First-principles data

* ordered Hf0.5Zr0.5O2 (P2_1), K_i center, alloy with an ordered atomic arrangement: HSE06 hybrid DFT (remark: a lower state may be missing; the carriers may be the host's own; this method missed its lab check on levels) no-phonon line energy for hole trapping by the defect in charge state 0 4.70 eV, reorganisation energy λ for hole capture by a centre of charge 0 1.24 eV, mean phonon energy Eph for capture of a hole by the 0 charge state 59 meV, HR factor S, lower limit (h⁺ capture, charge state 0) 21.1, crossing-point barrier for nonradiative multiphonon hole capture by the center in charge state 0 2.43 eV, luminescence band maximum for radiative capture of a hole by the defect with charge 0 3.47 eV
* 2H-molybdenum disulphide (P6_3/mmc), Fe_i center: HSE06 hybrid DFT (remark: a lower state may be missing; this method missed its lab check on levels) zero-phonon line energy E_ZPL for capture of an electron by the defect with charge +2 0.89 eV, Eem (radiative e⁻ capture, initial charge +2) 0.80 eV
* ordered Ga0.125Al0.875N (Cm), Nb_Ga center, alloy with an ordered atomic arrangement: r2SCAN with HSE06 band edges no-phonon line energy for hole trapping by the defect in charge state +1 2.87 eV, reorganisation energy λ for hole capture by a centre of charge +1 0.83 eV, mean phonon energy Eph for capture of a hole by the +1 charge state 86 meV, HR factor S, lower limit (h⁺ capture, charge state +1) 9.7, crossing-point barrier for nonradiative multiphonon hole capture by the center in charge state +1 1.24 eV, full width at half maximum of the emission band at 300 K for hole capture at charge +1 0.65 eV
* rhombohedral Bi2Te3 (R-3m), interstitial P: r2SCAN+rVV10 with HSE06 band edges (remark: a lower state may be missing; this method missed its lab check on levels) no-phonon line energy for hole trapping by the defect in charge state -1 0.43 eV, reorganisation energy λ for hole capture by a centre of charge -1 0.10 eV, full width at half maximum of the emission band at 300 K for hole capture at charge -1 0.17 eV
* luzonite Ga3AlAs4 (P-43m), K on Ga's site, an ordered alloy: r2SCAN with HSE06 band edges no-phonon line energy for hole trapping by the defect in charge state -2 0.87 eV, reorganisation energy λ for hole capture by a centre of charge -2 0.20 eV, mean phonon energy Eph for capture of a hole by the -2 charge state 19 meV, crossing-point barrier for nonradiative multiphonon hole capture by the center in charge state -2 0.56 eV, full width at half maximum of the emission band at 300 K for hole capture at charge -2 0.25 eV
* ordered In0.25Al0.75As (P-43m), Ru_In center, alloy with an ordered atomic arrangement: r2SCAN with HSE06 band edges zero-phonon line energy E_ZPL for capture of an electron by the defect with charge +1 1.22 eV, Franck–Condon relaxation energy on electron trapping by the +1 charge state 0.19 eV, average vibrational quantum for electron capture by a centre of charge +1 29 meV, lower limit of the Huang-Rhys parameter for electron capture at q = +1 6.5, classical CC-diagram barrier to nonradiative electron trapping by a defect of charge +1 1.39 eV, PL band width W(300 K) for electron capture by the +1 state 0.24 eV
* magnesium aluminum oxide spinel, Pt_Mg center: HSE06 hybrid DFT zero-phonon line energy E_ZPL for capture of an electron by the defect with charge +1 4.28 eV, Franck–Condon relaxation energy on electron trapping by the +1 charge state 1.07 eV, average vibrational quantum for electron capture by a centre of charge +1 90 meV, lower limit of the Huang-Rhys parameter for electron capture at q = +1 12.0, classical CC-diagram barrier to nonradiative electron trapping by a defect of charge +1 2.40 eV, Eem (radiative e⁻ capture, initial charge +1) 3.21 eV
* silicon carbodiimide nitride (Aea2), Zn_C center: DD-RSH-CAM no-phonon line energy for hole trapping by the defect in charge state -2 4.17 eV, reorganisation energy λ for hole capture by a centre of charge -2 0.91 eV, mean phonon energy Eph for capture of a hole by the -2 charge state 97 meV, HR factor S, lower limit (h⁺ capture, charge state -2) 9.3, crossing-point barrier for nonradiative multiphonon hole capture by the center in charge state -2 2.93 eV, luminescence band maximum for radiative capture of a hole by the defect with charge -2 3.26 eV
* yttrium aluminum garnet (Y3Al5O12), vanadium substitutional on yttrium: DD-RSH-CAM (remark: this method missed its lab check on levels) no-phonon line energy for hole trapping by the defect in charge state -1 5.35 eV, reorganisation energy λ for hole capture by a centre of charge -1 1.35 eV, mean phonon energy Eph for capture of a hole by the -1 charge state 70 meV, HR factor S, lower limit (h⁺ capture, charge state -1) 19.4, crossing-point barrier for nonradiative multiphonon hole capture by the center in charge state -1 2.96 eV, luminescence band maximum for radiative capture of a hole by the defect with charge -1 4.00 eV
* diamond-cubic germanium (Fd-3m), Ta_Ge center: HSE06 hybrid DFT (remark: an unsure finite-size correction; this method missed its lab check on levels) zero-phonon line energy E_ZPL for capture of an electron by the defect with charge 0 0.41 eV
* zinc-blende AlP (F-43m), Cu on Al's site: HSE06 hybrid DFT (remark: this method missed its lab check on levels) zero-phonon line energy E_ZPL for capture of an electron by the defect with charge -1 0.91 eV, Franck–Condon relaxation energy on electron trapping by the -1 charge state 0.17 eV, average vibrational quantum for electron capture by a centre of charge -1 46 meV, lower limit of the Huang-Rhys parameter for electron capture at q = -1 3.7, classical CC-diagram barrier to nonradiative electron trapping by a defect of charge -1 0.82 eV, Eem (radiative e⁻ capture, initial charge -1) 0.74 eV
* zinc-blende GaP (F-43m), Pd on Ga's site: r2SCAN with HSE06 band edges zero-phonon line energy E_ZPL for capture of an electron by the defect with charge 0 1.48 eV, Franck–Condon relaxation energy on electron trapping by the 0 charge state 0.12 eV, average vibrational quantum for electron capture by a centre of charge 0 33 meV, lower limit of the Huang-Rhys parameter for electron capture at q = 0 3.5, classical CC-diagram barrier to nonradiative electron trapping by a defect of charge 0 3.99 eV, PL band width W(300 K) for electron capture by the 0 state 0.19 eV
* monoclinic arsenic selenide (P2_1/c), Re_As center, 4e Wyckoff site, 3 Se neighbours, mean distance 2.43 Å: DD-RSH-CAM (remark: a lower state may be missing) zero-phonon line energy E_ZPL for capture of an electron by the defect with charge +1 1.17 eV, Franck–Condon relaxation energy on electron trapping by the +1 charge state 0.30 eV, average vibrational quantum for electron capture by a centre of charge +1 10 meV, lower limit of the Huang-Rhys parameter for electron capture at q = +1 29.5, classical CC-diagram barrier to nonradiative electron trapping by a defect of charge +1 0.64 eV, Eem (radiative e⁻ capture, initial charge +1) 0.87 eV
* ordered Mg0.25Zn0.75Se (P-43m), Ru_i center, alloy with an ordered atomic arrangement: r2SCAN with HSE06 band edges (remark: a lower state may be missing) zero-phonon line energy E_ZPL for capture of an electron by the defect with charge +2 1.56 eV, Franck–Condon relaxation energy on electron trapping by the +2 charge state 0.43 eV, average vibrational quantum for electron capture by a centre of charge +2 20 meV, lower limit of the Huang-Rhys parameter for electron capture at q = +2 21.6, classical CC-diagram barrier to nonradiative electron trapping by a defect of charge +2 0.73 eV, PL band width W(300 K) for electron capture by the +2 state 0.36 eV
* zircon-type ZrSiO4, Mo_Zr center: DD-RSH-CAM zero-phonon line energy E_ZPL for capture of an electron by the defect with charge +1 4.53 eV, Franck–Condon relaxation energy on electron trapping by the +1 charge state 1.77 eV, average vibrational quantum for electron capture by a centre of charge +1 67 meV, lower limit of the Huang-Rhys parameter for electron capture at q = +1 26.5, classical CC-diagram barrier to nonradiative electron trapping by a defect of charge +1 1.08 eV, Eem (radiative e⁻ capture, initial charge +1) 2.76 eV
* ordered Sc0.125Al0.875N (Cm), Pd_Sc center, alloy with an ordered atomic arrangement: HSE06 hybrid DFT no-phonon line energy for hole trapping by the defect in charge state -1 2.73 eV, reorganisation energy λ for hole capture by a centre of charge -1 0.55 eV, mean phonon energy Eph for capture of a hole by the -1 charge state 81 meV, HR factor S, lower limit (h⁺ capture, charge state -1) 6.9, crossing-point barrier for nonradiative multiphonon hole capture by the center in charge state -1 2.13 eV, luminescence band maximum for radiative capture of a hole by the defect with charge -1 2.18 eV
* zinc-blende CdTe (F-43m), Sn on Cd's site: HSE06 hybrid DFT zero-phonon line energy E_ZPL for capture of an electron by the defect with charge +2 0.92 eV, Franck–Condon relaxation energy on electron trapping by the +2 charge state 0.35 eV, average vibrational quantum for electron capture by a centre of charge +2 16 meV, lower limit of the Huang-Rhys parameter for electron capture at q = +2 21.8, classical CC-diagram barrier to nonradiative electron trapping by a defect of charge +2 0.23 eV, Eem (radiative e⁻ capture, initial charge +2) 0.56 eV
* InAl3P4 (P-43m), Pt on In's site, an ordered alloy: HSE06 hybrid DFT no-phonon line energy for hole trapping by the defect in charge state -1 1.35 eV, reorganisation energy λ for hole capture by a centre of charge -1 0.23 eV, mean phonon energy Eph for capture of a hole by the -1 charge state 35 meV, HR factor S, lower limit (h⁺ capture, charge state -1) 6.6, crossing-point barrier for nonradiative multiphonon hole capture by the center in charge state -1 1.36 eV, luminescence band maximum for radiative capture of a hole by the defect with charge -1 1.12 eV
* BiSbTe3 (P2/m), Fe_Bi center, alloy with an ordered atomic arrangement: r2SCAN+rVV10 with HSE06 band edges (remark: an unsure finite-size correction; this method missed its lab check on levels) zero-phonon line energy E_ZPL for capture of an electron by the defect with charge 0 0.43 eV, Franck–Condon relaxation energy on electron trapping by the 0 charge state 0.11 eV, PL band width W(300 K) for electron capture by the 0 state 0.18 eV
* Al7BN8 (Cm), Ni_i center, alloy with an ordered atomic arrangement: r2SCAN with HSE06 band edges (remark: a lower state may be missing) zero-phonon line energy E_ZPL for capture of an electron by the defect with charge +1 2.88 eV, Franck–Condon relaxation energy on electron trapping by the +1 charge state 0.89 eV, average vibrational quantum for electron capture by a centre of charge +1 81 meV, lower limit of the Huang-Rhys parameter for electron capture at q = +1 11.1, classical CC-diagram barrier to nonradiative electron trapping by a defect of charge +1 1.10 eV, PL band width W(300 K) for electron capture by the +1 state 0.66 eV
* zinc blende ZnS (F-43m), Cr_Zn center: DD-RSH-CAM (remark: this method missed its lab check on levels) zero-phonon line energy E_ZPL for capture of an electron by the defect with charge +1 3.10 eV, Franck–Condon relaxation energy on electron trapping by the +1 charge state 0.52 eV, average vibrational quantum for electron capture by a centre of charge +1 38 meV, lower limit of the Huang-Rhys parameter for electron capture at q = +1 13.8, classical CC-diagram barrier to nonradiative electron trapping by a defect of charge +1 3.23 eV, Eem (radiative e⁻ capture, initial charge +1) 2.59 eV
* ordered Mg0.5Zn0.5Se (P-4m2), Pt_Mg center, alloy with an ordered atomic arrangement: HSE06 hybrid DFT no-phonon line energy for hole trapping by the defect in charge state -1 1.91 eV, reorganisation energy λ for hole capture by a centre of charge -1 0.84 eV, mean phonon energy Eph for capture of a hole by the -1 charge state 16 meV, HR factor S, lower limit (h⁺ capture, charge state -1) 52.7, crossing-point barrier for nonradiative multiphonon hole capture by the center in charge state -1 0.34 eV, luminescence band maximum for radiative capture of a hole by the defect with charge -1 1.07 eV
* cubic lanthana, Ag_i center: r2SCAN with HSE06 band edges (remark: a lower state may be missing; the carriers may be the host's own) no-phonon line energy for hole trapping by the defect in charge state -1 3.73 eV, reorganisation energy λ for hole capture by a centre of charge -1 0.88 eV, mean phonon energy Eph for capture of a hole by the -1 charge state 51 meV, HR factor S, lower limit (h⁺ capture, charge state -1) 17.2, crossing-point barrier for nonradiative multiphonon hole capture by the center in charge state -1 2.32 eV, full width at half maximum of the emission band at 300 K for hole capture at charge -1 0.57 eV
* Zn4SeS3 (P-43m), Mo on Zn's site, an ordered alloy: DD-RSH-CAM no-phonon line energy for hole trapping by the defect in charge state 0 2.10 eV, reorganisation energy λ for hole capture by a centre of charge 0 0.36 eV, mean phonon energy Eph for capture of a hole by the 0 charge state 32 meV, HR factor S, lower limit (h⁺ capture, charge state 0) 11.2, crossing-point barrier for nonradiative multiphonon hole capture by the center in charge state 0 2.10 eV, luminescence band maximum for radiative capture of a hole by the defect with charge 0 1.74 eV